Calculated properties

Task: estimate the DFT (r2SCAN) result for Li2ScNpS4 (P2/m).
Answer: sizes of spin moments (with spin-orbit coupling, Np) 3.39 μB and net spin moment (with spin-orbit coupling) 3.87 μB per formula unit

Task: estimate the DFT (r2SCAN) result for L21 Au2MnAl (remark: metallic, and in good metals electrons carry most of the heat).
Answer: bulk over shear modulus 5.32, longitudinal sound speed 3.69 km/s, transverse sound speed 1.43 km/s, mean sound speed 1.62 km/s, Debye temperature 191 K and minimum lattice thermal conductivity 0.57 W/(m K)

Q: What does DFT (r2SCAN) give for K5SbO5 (C2)?
A: The distance to the next valence band is 0.42 eV.

Q: What does DFT (r2SCAN) give for Mg4RhPd3 (R-3m)?
A: The nearest neighbours (Mg–Rh) is 2.67 Å and the nearest neighbours (Mg–Pd) is 2.69 Å.

Task: estimate the DFT (r2SCAN) result for Nb2Ru2In (Cmcm).
Answer: plasma frequency 2.69 eV, rms Fermi velocity 4.14 ×10⁵ m/s, resistivity times mean free path 31.5 ×10⁻¹⁶ Ω m², lowest plasma frequency 1.52 eV, highest plasma frequency 3.14 eV and resistivity times mean free path along best axis 21.8 ×10⁻¹⁶ Ω m²

Task: estimate the DFT (r2SCAN) result for HfIrAuZn (I-4m2).
Answer: interband ε2 (3 eV) 15 and interband ε2 (5 eV) 11

Q: What does DFT (r2SCAN) give for Ca2PdNbO6 (P21/m)?
A: The electron mass (along [101]) is 0.84 m_e, the electron mass (along b) is 1.2 m_e and the electron mass (at 3° from [10−1]) is 22 m_e.

Q: What does r2SCAN+U+rVV10 give for Ra2CuBr6 (P21/c)?
A: The site moments (Cu) is 0.49 μB.

Q: What does DFT (r2SCAN) give for CeIrGeH (P-6m2)?
A: The volume is 15.6 Å³ per atom.

Task: estimate the r2SCAN+U result for Mn2VSbO6 (P21/c).
Answer: mean Bader basin volume (Mn) 10.0 Å³, mean Bader basin volume (V) 8.0 Å³, mean Bader basin volume (Sb) 8.7 Å³ and mean Bader basin volume (O) 11.9 Å³

Task: estimate the DFT (r2SCAN) result for Ta3AuN (Cmcm).
Answer: shear modulus 91.7 GPa, Young's modulus 245 GPa, Poisson ratio 0.33, density 16.6 g/cm³, hydrostatic bulk modulus 245 GPa and universal anisotropy index 0.45

Task: estimate the DFT (r2SCAN) result for the 193Ir Mössbauer spectrum of AcHfIrO6 (P312).
Answer: isomer shift against Ir metal (Ir) -0.20 mm/s